crystal & space group & system & functional & remark & surface energy [J/m2] \\
\hline
CoIrNiRh & R3m & (11$\bar{2}$0) surface, thickness t = 5.3 Å & PBEsol & - & 2.90 \\
AsNiTi$_{2}$ & P2$_{1}$/m & (100) surface, thickness t = 9.3 Å & r2SCAN & - & 1.79 \\
CaPt2Ga2 & I4/mmm & (100) surface, 4.1 Å film & r2SCAN+rVV10 & - & 1.31 \\
O$_{4}$TiW & I4$_{1}$md & (110) surface, thickness t = 9.5 Å & PBEsol & - & 1.02 \\
F$_{4}$O$_{2}$Rb$_{2}$Te & I4/m & (101) surface, thickness t = 20.4 Å & HSE06 & - & 0.10 \\
NSnZr$_{3}$ & Cmcm & (100) surface, thickness t = 5.1 Å & HSE06 & doubtful: it includes the strain energy of another functional's geometry & 1.99 \\
BaMgS$_{2}$ & Pnma & (100) surface, thickness t = 7.1 Å & PBEsol & - & 0.59 \\
AsCaNNi & P4/nmm & (100) surface, thickness t = 5.5 Å & LDA & doubtful: it includes the strain energy of another functional's geometry & 1.40 \\
AgS$_{8}$V$_{4}$ & I$\bar{4}$m2 & (001) surface, thickness t = 4.8 Å & PBEsol & - & 0.39 \\
IrRhAl4 & C2/m & (010) surface, 7.1 Å film & MACE-MPA-0 (machine-learned potential) & - & 1.78 \\
In2SnTeO8 & Cmmm & (010) surface, 10.5 Å film & r2SCAN & - & 0.67 \\
InNp$_{2}$Rh$_{2}$ & P4/mbm & (100) surface, thickness t = 3.7 Å & HSE06 & doubtful: it includes the strain energy of another functional's geometry & 1.00 \\